First-principles data

Calculations on a neutral silicon-on-niobium antisite defect in orthorhombic NbTi3Si4 (Pmmm) (32-atom cell, chemical potentials of the pure elements) with SevenNet-l3i5 (machine-learned potential) yield a ΔEf of 0.14 eV. Calculations on a neutral vacant magnesium site (next to 1 S and 3 Se) in trigonal Mg3Cd3S5Se (P3m1) (36-atom cell, chemical potentials of the pure elements) with MACE-MPA-0+D3(BJ) (machine-learned potential) yield a ΔEf of 4.72 eV. With GGA-PBE, we obtain for a neutral vacant niobium site (next to 4 As and 2 P) in orthorhombic Nb2AsP (Imm2) (36-atom supercell at +2% (001) epitaxial strain ({001} in tetragonal indexing), pure-element chemical potentials) a ΔEf of 3.78 eV. Calculations on a neutral vacant phosphorus site (site 5 of 8) in monoclinic In2GaAlP4 (Cm) (32-atom cell, chemical potentials of the pure elements) with r2SCAN+rVV10 (remark: doubtful: it includes the strain energy of another functional's geometry) yield a ΔEf of 2.58 eV. Calculations on a neutral vacant niobium site in WC-type NbN (P-6m2) (36-site supercell, μ_N at the N-rich limit) with PW91 (remark: doubtful: it includes the strain energy of another functional's geometry) yield a ΔEf of 0.31 eV. With GGA-PBEsol, we obtain for a neutral vacant titanium site in C49 TiSi2 (Cmcm) (30-site supercell, μ_Si at the Si-rich limit) a ΔEf of 0.98 eV. With r2SCAN+D3(BJ), we obtain for a neutral S vacancy in In2Ga2SSe3 (P3m1) (32-atom cell, from the pure elements) (remark: doubtful: it includes the strain energy of another functional's geometry) a ΔEf of 3.82 eV. Calculations on a neutral selenium-on-sulfur antisite defect in tetragonal Pb4SSe3 (P4/mmm) (32-atom cell, chemical potentials of the pure elements) with GGA-PBE (remark: doubtful: it includes the strain energy of another functional's geometry) yield a ΔEf of -0.06 eV. With WC, we obtain for a neutral interstitial lithium atom in orthorhombic Cu2O (Cmme) (biaxially strained by +2.4% in the (110) plane, supercell of 24 atoms, oxygen-rich) (remark: doubtful: it includes the strain energy of another functional's geometry) a ΔEf of -0.15 eV. With PET-OMat-S (machine-learned potential), we obtain for a neutral Al vacancy in Sc2InAlN4 (P3m1) (32-atom cell, from the pure elements) a ΔEf of 7.69 eV. Calculations on a neutral titanium-on-silicon antisite defect in orthorhombic TiSiO4 (Cmmm) (24-atom cell, chemical potentials of the pure elements) with SevenNet-0+D3(BJ) (machine-learned potential) yield a ΔEf of -0.53 eV. As measured, Ag (Fm-3m) has a vacancy formation energy of 1.09 eV (single vacancy, bulk and X-ray expansion). Calculations on a neutral vacancy in hcp Ag (P63/mmc) (36-atom cell, chemical potentials of the pure elements) with GGA-PBEsol yield a ΔEf of 1.02 eV. With SevenNet-0 (machine-learned potential), we obtain for a neutral vacant gallium site in tetragonal Ga2Te5 (I4/m) (28-site supercell, μ_Te at the Te-rich limit) a ΔEf of 0.55 eV. Calculations on a neutral vacant lead site (site 2 of 2) in orthorhombic Pb3Se2Te (Immm) (30-atom cell, chemical potentials of the pure elements) with LDA (remark: doubtful: it includes the strain energy of another functional's geometry) yield a ΔEf of 2.14 eV. With PET-OMat-S (machine-learned potential), we obtain for a neutral P-on-Nb antisite in TaNb2P3 (P-6m2) (24-atom cell, from the pure elements) a ΔEf of 4.13 eV. With PET-OMat-S (machine-learned potential), we obtain for a neutral cobalt-on-molybdenum antisite defect in orthorhombic TaMoCo3Ni3 (Amm2) (32-atom cell, chemical potentials of the pure elements) a ΔEf of 0.76 eV. With r2SCAN+rVV10, we obtain for a neutral B vacancy in BN (Fmm2) (24-atom cell, B-rich) (remark: doubtful: it includes the strain energy of another functional's geometry) a ΔEf of 10.28 eV. Calculations on neutral interstitial fluorine in cubic LiF (Fm-3m) (32-site supercell, μ_Li at the Li-rich limit) with GGA-PBE yield a ΔEf of 7.74 eV. With PET-OMAD-S (machine-learned potential), we obtain for a neutral vacant phosphorus site in triclinic CaZn2P2 (P-1) (biaxially strained by +1.5% in the (10-10) plane, supercell of 30 atoms, pure-element chemical potentials) a ΔEf of 2.65 eV. Calculations on a neutral Ge-on-Si antisite in SiGe (Imm2) (under -1.2% of biaxial strain in the (110) plane, 32-atom cell, Si-rich) with MACE-MPA-0 (machine-learned potential) yield a ΔEf of -0.12 eV. With LDA, we obtain for a neutral Cl interstitial in ZrNCl (R-3m) (24-atom cell, from the pure elements) (remark: doubtful: it includes the strain energy of another functional's geometry) a ΔEf of 2.02 eV. Calculations on a neutral vacant sulfur site (site 1 of 3) in monoclinic Hf3TiS8 (P2/m) (24-atom cell, chemical potentials of the pure elements) with r2SCAN+D3(BJ) yield a ΔEf of 3.47 eV. Calculations on a neutral vacant gallium site (next to 1 As and 3 P) in trigonal Ga6P3As2Sb (P3m1) (36-atom cell, chemical potentials of the pure elements) with PET-OMat-S (machine-learned potential) yield a ΔEf of 3.18 eV. Calculations on a neutral vacant lithium site in cubic LiPdGa2 (Fm-3m) (32-atom cell, chemical potentials of the pure elements) with r²SCAN (remark: doubtful: it includes the strain energy of another functional's geometry) yield a ΔEf of 0.48 eV. Calculations on a neutral vacant tin site (site 2 of 2) in orthorhombic Sn3SiO8 (Cmmm) (24-atom cell, chemical potentials of the pure elements) with GGA-PBEsol (remark: doubtful: it includes the strain energy of another functional's geometry) yield a ΔEf of 10.26 eV. Calculations on a neutral O vacancy (next to 2 Sn) in Ba2ZrSnO6 (P4/mmm) (30-atom cell, from the pure elements) with SevenNet-l3i5 (machine-learned potential) yield a ΔEf of 4.30 eV. Calculations on a neutral gallium-on-phosphorus antisite defect in hexagonal CaGa2P2 (P63/mmc) (30-atom cell, chemical potentials of the pure elements) with LDA (remark: doubtful: it includes the strain energy of another functional's geometry) yield a ΔEf of 1.90 eV. With GGA-PBE, we obtain for a neutral vacant arsenic site (site 3 of 3) in a sheet of Si2AsP (36-atom cell, chemical potentials of the pure elements) a ΔEf of 2.67 eV. Calculations on a neutral vacant gallium site (site 3 of 3) in trigonal Ga3Al3As5Sb (P3m1) (36-atom cell, chemical potentials of the pure elements) with MACE-MPA-0+D3(BJ) (machine-learned potential) yield a ΔEf of 3.18 eV. Calculations on a neutral vacant titanium site in orthorhombic ZrTiH2 (Pmmm) (32-atom cell, chemical potentials of the pure elements) with PET-OMAD-S (machine-learned potential) yield a ΔEf of 2.07 eV. Calculations on a neutral Te vacancy (next to 4 Zn) in CdZn5S3Te3 (P3m1) (36-atom cell, from the pure elements) with LDA (remark: doubtful) yield a ΔEf of 2.78 eV. Calculations on a neutral nickel-on-molybdenum antisite defect (next to 8 Al and 2 Cu) in tetragonal Mo2CuNiAl8 (P4/mmm) (24-atom cell, chemical potentials of the pure elements) with GGA-PBEsol yield a ΔEf of 0.70 eV.